Calculated properties

Within DFT-r2SCAN, Mg2NiS4 in Cmmm is found to have a mass per unit volume of 3.026 g cm⁻³, a nearest-neighbor distance averaged over all atoms of 2.379 Å, a lattice parameter a of 7.310 Å, a lattice constant b of 10.06 Å, a c lattice constant of 3.514 Å and an average distance from S to its 4 nearest neighbors of 2.456 Å.

Pd3NiSiGe3 in Pm was studied in DFT-r2SCAN, where its mass per unit volume equals 8.560 g cm⁻³, its nearest-neighbor distance averaged over all atoms equals 2.427 Å, its lattice parameter a equals 5.597 Å, its lattice constant b equals 3.516 Å, its c lattice constant equals 6.151 Å and its ∠(a, c) of the conventional cell equals 90.05 deg.

Within DFT-r2SCAN, CoCu3Sn6 in P3m1 is found to have a mass per unit volume of 8.001 g cm⁻³, a nearest-neighbor distance averaged over all atoms of 2.610 Å, a lattice parameter a of 4.284 Å, a c lattice constant of 12.56 Å, an average distance from Cu to its 8 nearest neighbors of 2.725 Å and an average distance from Co to its 8 nearest neighbors of 2.633 Å.

Within DFT-PBEsol, Co7Ni in Fm-3m is found to have a mass per unit volume of 9.437 g cm⁻³, a nearest-neighbor distance averaged over all atoms of 2.447 Å, a lattice parameter a of 6.922 Å, an average distance from Ni to its 12 nearest neighbors of 2.447 Å and an average distance from Co to its 12 nearest neighbors of 2.447 Å.

MnRuRh2Ga2 in Cm was studied in DFT-r2SCAN, where its mass per unit volume equals 10.23 g cm⁻³, its nearest-neighbor distance averaged over all atoms equals 2.578 Å, its lattice parameter a equals 8.480 Å, its lattice constant b equals 6.030 Å, its c lattice constant equals 6.704 Å and its ∠(a, c) of the conventional cell equals 108.3 deg.

Within DFT-r2SCAN, ordered Sc2Al0.75In0.25Se in R-3m is found to have a mass per unit volume of 4.206 g cm⁻³, a nearest-neighbor distance averaged over all atoms of 2.753 Å, a lattice parameter a of 7.307 Å, a c lattice constant of 22.32 Å, an average distance from In to its 6 nearest neighbors of 2.943 Å and an average distance from Al to its 6 nearest neighbors of 2.910 Å.

ordered SrCuSb0.75As0.25 in I4mm was studied in DFT-r2SCAN, where its mass per unit volume equals 5.808 g cm⁻³, its nearest-neighbor distance averaged over all atoms equals 2.822 Å, its lattice parameter a equals 6.452 Å, its c lattice constant equals 14.35 Å, its average distance from As to its 4 nearest neighbors equals 2.539 Å and its average distance from Sb to its 4 nearest neighbors equals 2.823 Å.

PbCd3Se2S2 in Cm was studied in DFT-r2SCAN, where its mass per unit volume equals 5.675 g cm⁻³, its nearest-neighbor distance averaged over all atoms equals 2.595 Å, its lattice parameter a equals 15.37 Å, its lattice constant b equals 4.327 Å, its c lattice constant equals 7.129 Å and its ∠(a, c) of the conventional cell equals 108.9 deg.